Calculations on a sheet of InGaS2 in P63mc (1 layer) with HSE06@PBE (remark: doubtful) yield a CBM depth below vacuum of 4.2 eV.